{"compound": "RuRh5Al6", "space_group": "Immm", "system": "(001) surface, 6.3 Å film", "method": "r²SCAN", "remark": "doubtful", "average DOS within approximately ±0.2 eV of the Fermi level [states/eV per atom]": 0.396}
{"compound": "SrRhCoSi2", "space_group": "I-4m2", "system": "(100) surface, 4.0 Å film", "method": "BLYP", "average DOS within approximately ±0.2 eV of the Fermi level [states/eV per atom]": 0.753}
{"compound": "AuIn", "space_group": "P63/mmc", "method": "HISS+SOC", "average DOS within approximately ±0.2 eV of the Fermi level [states/eV per atom]": 0.362, "⟨v_F⟩ [10⁵ m/s]": 11.91}
{"compound": "HfTe", "space_group": "P-6m2", "system": "(11-20) surface, 5.5 Å film", "method": "PBEsol", "average DOS within approximately ±0.2 eV of the Fermi level [states/eV per atom]": 0.721}
{"compound": "(100)-oriented CaRuCoAs2 surface", "space_group": "I-4m2, #119", "system": "5.9 Å film", "method": "r²SCAN", "average DOS within approximately ±0.2 eV of the Fermi level [states/eV per atom]": 0.607}
{"compound": "Nb5VW4", "space_group": "P4/mmm", "system": "(101) surface, 9.4 Å film", "method": "HISS", "average DOS within approximately ±0.2 eV of the Fermi level [states/eV per atom]": 0.680}
{"compound": "(010)-oriented Cu3SbTe4 surface", "space_group": "Pmn2_1, #31", "system": "14.6 Å film", "method": "r²SCAN", "average DOS within approximately ±0.2 eV of the Fermi level [states/eV per atom]": 0.522}
{"compound": "(100)-oriented CsGaP surface", "space_group": "Immm, #71", "system": "5.8 Å film", "method": "LDA", "remark": "doubtful: the run may have ended in a false, metastable or unconverged electronic or spin state", "average DOS within approximately ±0.2 eV of the Fermi level [states/eV per atom]": 0.779}